Calculated properties

wurtzite Al0.75Sc0.25N doped with Ca on 18.8% of cation sites and charge-compensated by vacancies on 6.25% of the N sites, single-domain, fully relaxed Al27Sc12Ca9N45 supercell, one special quasi-random structure / r2SCAN+rVV10 (remark: this method missed its lab check) / piezoelectric constant d33 39.5 pm/V / piezoelectric constant d31 -14.4 pm/V / piezoelectric constant d15 -2.0 pm/V / piezoelectric constant d33,f of a clamped film (along c) 18.60 pm/V
polar orthorhombic (Pca21) HfO2 with La on 6.25% of the cation sites and compensating vacancies on 1.56% of the O sites, cell and ions relaxed to zero stress, single Hf30La2O63 SQS cell, single-domain state, 1 along the long axis, 3 along P measured from the fluorite phase / hybrid DFT (HSE06) (remark: not checked against measurements) / piezoelectric constant d33 -1.9 pm/V / piezoelectric constant d31 -4.7 pm/V / piezoelectric constant d32 -1.8 pm/V / piezoelectric constant d15 -5.5 pm/V / piezoelectric constant d24 5.0 pm/V / piezoelectric constant d33,f of a clamped film (along c) -3.62 pm/V
scandium-doped wurtzite AlN (50% of cation sites), single-domain, fully relaxed Al24Sc24N48 supercell, one special quasi-random structure / hybrid DFT (HSE06) / piezoelectric constant d33 137.1 pm/V / piezoelectric constant d31 -44.8 pm/V / piezoelectric constant d15 -0.9 pm/V / piezoelectric constant d33,f of a clamped film (along c) 32.38 pm/V
wurtzite AlN with a La cation site fraction of 8.33% and every dopant column along c fully occupied, relaxed lattice, Al44La4N48 simulation cell, single ferroelectric domain / r2SCAN+rVV10 (remark: this method missed its lab check) / piezoelectric constant d33 3.5 pm/V / piezoelectric constant d31 -1.7 pm/V / piezoelectric constant d15 -5.1 pm/V / piezoelectric constant d33,f of a clamped film (along c) 2.64 pm/V
wurtzite GaN with Mg on 12.5% of the cation sites and compensating vacancies on 4.17% of the N sites, stress-free, one quasi-random Ga42Mg6N46 cell, single domain / DFT (r2SCAN) (remark: the same calculation in r2SCAN+rVV10 missed its lab check) / piezoelectric constant d33 4.2 pm/V / piezoelectric constant d31 -2.0 pm/V / piezoelectric constant d15 -4.0 pm/V / piezoelectric constant d33,f of a clamped film (along c) 3.07 pm/V
Li/Ta co-substituted wurtzite GaN with cation-site fractions of 8.33% Li and 8.33% Ta, single-domain, fully relaxed Ga40Li4Ta4N48 supercell, one special quasi-random structure / r2SCAN+rVV10 (remark: this method missed its lab check) / piezoelectric constant d33 4.3 pm/V / piezoelectric constant d31 -2.0 pm/V / piezoelectric constant d15 -2.8 pm/V / piezoelectric constant d33,f of a clamped film (along c) 2.99 pm/V
lutetium-doped wurtzite Ga0.75Sc0.25N (12.5% of cation sites), single-domain, fully relaxed Ga30Sc12Lu6N48 supercell, one special quasi-random structure / DFT-LDA (remark: the same calculation in r2SCAN+rVV10 missed its lab check) / piezoelectric constant d33 24.5 pm/V / piezoelectric constant d31 -9.1 pm/V / piezoelectric constant d15 -3.2 pm/V / piezoelectric constant d33,f of a clamped film (along c) 12.26 pm/V
wurtzite Zn0.67Mg0.33O:La with 8.33% cation-site substitution and 4.17% of cation sites vacant for charge compensation, single-domain, fully relaxed Zn26Mg16La4O48 supercell, one special quasi-random structure / DFT (PBEsol) (remark: the same calculation in r2SCAN+rVV10 missed its lab check) / piezoelectric constant d33 21.8 pm/V / piezoelectric constant d31 -9.3 pm/V / piezoelectric constant d15 -25.8 pm/V / piezoelectric constant d33,f of a clamped film (along c) 11.79 pm/V
polar orthorhombic (Pca2_1) ZrO2, La on 3.12% of cation sites, Y on 3.12% of cation sites, compensating O vacancies on 1.56% of O sites, cell and ions relaxed to zero stress, single Zr30LaYO63 SQS cell, single-domain state, 1 along the long axis, 3 along P measured from the fluorite phase / hybrid DFT (HSE06) (remark: not checked against measurements) / piezoelectric constant d33 -1.8 pm/V / piezoelectric constant d31 -3.6 pm/V / piezoelectric constant d32 -3.2 pm/V / piezoelectric constant d15 -4.2 pm/V / piezoelectric constant d24 7.0 pm/V / piezoelectric constant d33,f of a clamped film (along c) -3.81 pm/V
wurtzite BeO with Mg on 16.7% of the cation sites, stress-free, one quasi-random Be40Mg8O48 cell, single domain / DFT-LDA (remark: not checked against measurements) / piezoelectric constant d33 4.5 pm/V / piezoelectric constant d31 -2.0 pm/V / piezoelectric constant d15 -1.9 pm/V / piezoelectric constant d33,f of a clamped film (along c) 3.17 pm/V
polar orthorhombic (Pca21) HfO2 with Sb on 18.8% of the cation sites and compensating vacancies on 4.69% of the O sites, cell and ions relaxed to zero stress, single Hf26Sb6O61 SQS cell, single-domain state, 1 along the long axis, 3 along P measured from the fluorite phase / DFT (r2SCAN) (remark: not checked against measurements) / piezoelectric constant d33 -1.7 pm/V / piezoelectric constant d31 -7.4 pm/V / piezoelectric constant d32 -3.7 pm/V / piezoelectric constant d15 -12.7 pm/V / piezoelectric constant d24 4.1 pm/V / piezoelectric constant d33,f of a clamped film (along c) -4.26 pm/V
wurtzite GaN with Er on 16.7% of the cation sites, stress-free, one quasi-random Ga40Er8N48 cell, single domain / hybrid DFT (HSE06) (remark: the same calculation in r2SCAN+rVV10 missed its lab check) / piezoelectric constant d33 6.7 pm/V / piezoelectric constant d31 -3.0 pm/V / piezoelectric constant d15 -3.7 pm/V / piezoelectric constant d33,f of a clamped film (along c) 4.40 pm/V
V,N-codoped polar orthorhombic HfO2 (Pca2₁) with V on 3.12% of cation sites and N on 1.56% of anion sites, cell and ions relaxed to zero stress, single Hf31VO63N SQS cell, single-domain state, 1 along the long axis, 3 along P measured from the fluorite phase / hybrid DFT (HSE06) (remark: not checked against measurements) / piezoelectric constant d33 -1.5 pm/V / piezoelectric constant d31 -5.9 pm/V / piezoelectric constant d32 -1.6 pm/V / piezoelectric constant d15 -5.4 pm/V / piezoelectric constant d24 5.5 pm/V / piezoelectric constant d33,f of a clamped film (along c) -3.38 pm/V
lutetium-doped wurtzite GaN (50% of cation sites), single-domain, fully relaxed Ga24Lu24N48 supercell, one special quasi-random structure / r2SCAN+rVV10 (remark: this method missed its lab check) / piezoelectric constant d33 34.2 pm/V / piezoelectric constant d31 -13.3 pm/V / piezoelectric constant d15 -2.8 pm/V / piezoelectric constant d33,f of a clamped film (along c) 14.47 pm/V
wurtzite AlN with In on 16.7% of the cation sites, with the dopants filling adjacent basal planes in turn, stress-free, Al40In8N48 cell, single domain / r2SCAN+rVV10 (remark: this method missed its lab check) / piezoelectric constant d33 4.8 pm/V / piezoelectric constant d31 -2.2 pm/V / piezoelectric constant d15 -4.0 pm/V / piezoelectric constant d33,f of a clamped film (along c) 3.50 pm/V
wurtzite Al0.67Sc0.33N with Ge on 12.5% of the cation sites and compensating vacancies on 4.17% of the cation sites, stress-free, one quasi-random Al24Sc16Ge6N48 cell, single domain / DFT (PBEsol) (remark: the same calculation in r2SCAN+rVV10 missed its lab check) / piezoelectric constant d33 21.1 pm/V / piezoelectric constant d31 -7.0 pm/V / piezoelectric constant d15 -3.1 pm/V / piezoelectric constant d33,f of a clamped film (along c) 13.01 pm/V
Y/W co-substituted Pca2₁ Hf0.5Zr0.5O2 (Y on 12.5% of cation sites, W on 6.25% of cation sites), cell and ions relaxed to zero stress, single Hf13Zr13Y4W2O64 SQS cell, single-domain state, 1 along the long axis, 3 along P measured from the fluorite phase / hybrid DFT (HSE06) (remark: not checked against measurements) / piezoelectric constant d33 -2.4 pm/V / piezoelectric constant d31 -7.8 pm/V / piezoelectric constant d32 -1.3 pm/V / piezoelectric constant d15 -6.6 pm/V / piezoelectric constant d24 4.8 pm/V / piezoelectric constant d33,f of a clamped film (along c) -4.52 pm/V
polar orthorhombic (Pca2_1) HfO2, La on 12.5% of cation sites, Ce on 6.25% of cation sites, compensating O vacancies on 3.12% of O sites, cell and ions relaxed to zero stress, single Hf26La4Ce2O62 SQS cell, single-domain state, 1 along the long axis, 3 along P measured from the fluorite phase / r2SCAN+rVV10 (remark: not checked against measurements; the polar phase is strongly distorted) / piezoelectric constant d33 -1.0 pm/V / piezoelectric constant d31 -1.4 pm/V / piezoelectric constant d32 -1.1 pm/V / piezoelectric constant d15 1.7 pm/V / piezoelectric constant d24 6.5 pm/V / piezoelectric constant d33,f of a clamped film (along c) -1.88 pm/V
Sr/Hf co-substituted wurtzite AlN with cation-site fractions of 25% Sr and 25% Hf, single-domain, fully relaxed Al24Sr12Hf12N48 supercell, one special quasi-random structure / hybrid DFT (HSE06) (remark: the same calculation in r2SCAN+rVV10 missed its lab check) / piezoelectric constant d33 20.0 pm/V / piezoelectric constant d31 -7.5 pm/V / piezoelectric constant d15 -4.4 pm/V / piezoelectric constant d33,f of a clamped film (along c) 10.50 pm/V
wurtzite GaN with Sb on 33.3% of the cation sites, stress-free, one quasi-random Ga32Sb16N48 cell, single domain / hybrid DFT (HSE06) (remark: the same calculation in r2SCAN+rVV10 missed its lab check; functionals disagree widely) / piezoelectric constant d33 -18.9 pm/V / piezoelectric constant d33,f of a clamped film (along c) -18.81 pm/V
polar orthorhombic (Pca21) ZrO2 with Ba on 6.25% of the cation sites and compensating vacancies on 3.12% of the O sites, cell and ions relaxed to zero stress, single Zr30Ba2O62 SQS cell, single-domain state, 1 along the long axis, 3 along P measured from the fluorite phase / DFT (r2SCAN) (remark: not checked against measurements) / piezoelectric constant d33 -2.2 pm/V / piezoelectric constant d31 -3.3 pm/V / piezoelectric constant d32 -6.0 pm/V / piezoelectric constant d15 -7.0 pm/V / piezoelectric constant d24 5.9 pm/V / piezoelectric constant d33,f of a clamped film (along c) -5.00 pm/V
Ge-doped polar orthorhombic (Pca2_1) Hf0.5Zr0.5O2 with Ge on 6.25% of the cation sites and uncompensated vacancies on 3.12% of the O sites, cell and ions relaxed to zero stress, single Hf15Zr15Ge2O62 SQS cell, single-domain state, 1 along the long axis, 3 along P measured from the fluorite phase / DFT (PBEsol) (remark: not checked against measurements; functionals disagree widely) / piezoelectric constant d33 -3.3 pm/V / piezoelectric constant d33,f of a clamped film (along c) -4.97 pm/V
wurtzite GaN with Mg on 18.8% of the cation sites and compensating vacancies on 6.25% of the N sites, stress-free, one quasi-random Ga39Mg9N45 cell, single domain / hybrid DFT (HSE06) (remark: the same calculation in r2SCAN+rVV10 missed its lab check) / piezoelectric constant d33 4.2 pm/V / piezoelectric constant d31 -2.0 pm/V / piezoelectric constant d15 -3.9 pm/V / piezoelectric constant d33,f of a clamped film (along c) 3.03 pm/V
polar Pca2₁ phase of ZrO2 with 12.5 cat.% Te, cell and ions relaxed to zero stress, single Zr28Te4O64 SQS cell, single-domain state, 1 along the long axis, 3 along P measured from the fluorite phase / DFT-LDA (remark: not checked against measurements) / piezoelectric constant d33 -1.7 pm/V / piezoelectric constant d31 -1.9 pm/V / piezoelectric constant d32 -2.1 pm/V / piezoelectric constant d15 -3.6 pm/V / piezoelectric constant d24 7.7 pm/V / piezoelectric constant d33,f of a clamped film (along c) -3.19 pm/V
Sn-doped polar orthorhombic (Pca2_1) HfO2 with Sn on 6.25% of the cation sites and uncompensated vacancies on 3.12% of the O sites, cell and ions relaxed to zero stress, single Hf30Sn2O62 SQS cell, single-domain state, 1 along the long axis, 3 along P measured from the fluorite phase / DFT (PBEsol) (remark: not checked against measurements) / piezoelectric constant d33 -1.5 pm/V / piezoelectric constant d31 -3.4 pm/V / piezoelectric constant d32 -2.8 pm/V / piezoelectric constant d15 -3.6 pm/V / piezoelectric constant d24 7.2 pm/V / piezoelectric constant d33,f of a clamped film (along c) -3.43 pm/V
Si/Ce co-substituted Pca2₁ HfO2 (Si on 6.25% of cation sites, Ce on 6.25% of cation sites), cell and ions relaxed to zero stress, single Hf28Si2Ce2O64 SQS cell, single-domain state, 1 along the long axis, 3 along P measured from the fluorite phase / DFT (PBEsol) (remark: not checked against measurements) / piezoelectric constant d33 -3.7 pm/V / piezoelectric constant d31 -4.0 pm/V / piezoelectric constant d32 -3.3 pm/V / piezoelectric constant d15 -4.8 pm/V / piezoelectric constant d24 10.6 pm/V / piezoelectric constant d33,f of a clamped film (along c) -5.88 pm/V
Ge-doped polar orthorhombic (Pca2_1) ZrO2 with Ge on 6.25% of the cation sites and uncompensated vacancies on 3.12% of the O sites, cell and ions relaxed to zero stress, single Zr30Ge2O62 SQS cell, single-domain state, 1 along the long axis, 3 along P measured from the fluorite phase / DFT (PBEsol) (remark: not checked against measurements; functionals disagree widely) / piezoelectric constant d33 -3.4 pm/V / piezoelectric constant d33,f of a clamped film (along c) -5.94 pm/V
wurtzite GaN with Si on 6.25% of the cation sites and compensating vacancies on 2.08% of the cation sites, stress-free, one quasi-random Ga44Si3N48 cell, single domain / r2SCAN+rVV10 (remark: this method missed its lab check) / piezoelectric constant d33 2.7 pm/V / piezoelectric constant d31 -1.4 pm/V / piezoelectric constant d15 -3.3 pm/V / piezoelectric constant d33,f of a clamped film (along c) 2.06 pm/V
wurtzite GaN with Mg on 4.17% of the cation sites and Si on 4.17% of the cation sites, stress-free, one quasi-random Ga44Mg2Si2N48 cell, single domain / hybrid DFT (HSE06) (remark: the same calculation in r2SCAN+rVV10 missed its lab check) / piezoelectric constant d33 2.7 pm/V / piezoelectric constant d31 -1.4 pm/V / piezoelectric constant d15 -3.0 pm/V / piezoelectric constant d33,f of a clamped film (along c) 2.02 pm/V
Zn/Ti co-substituted wurtzite GaN with cation-site fractions of 4.17% Zn and 4.17% Ti, single-domain, fully relaxed Ga44Zn2Ti2N48 supercell, one special quasi-random structure / r2SCAN+rVV10 (remark: this method missed its lab check) / piezoelectric constant d33 2.9 pm/V / piezoelectric constant d31 -1.5 pm/V / piezoelectric constant d15 -3.1 pm/V / piezoelectric constant d33,f of a clamped film (along c) 2.12 pm/V
Ca/Zr co-substituted wurtzite GaN with cation-site fractions of 12.5% Ca and 12.5% Zr, single-domain, fully relaxed Ga36Ca6Zr6N48 supercell, one special quasi-random structure / hybrid DFT (HSE06) (remark: the same calculation in r2SCAN+rVV10 missed its lab check) / piezoelectric constant d33 8.7 pm/V / piezoelectric constant d31 -3.5 pm/V / piezoelectric constant d15 -3.3 pm/V / piezoelectric constant d33,f of a clamped film (along c) 5.59 pm/V
beryllium-doped wurtzite ZnO (25% of cation sites), single-domain, fully relaxed Zn36Be12O48 supercell, one special quasi-random structure / DFT (PBEsol) (remark: the same calculation in r2SCAN+rVV10 missed its lab check; functionals disagree widely) / piezoelectric constant d33 7.9 pm/V / piezoelectric constant d33,f of a clamped film (along c) 4.34 pm/V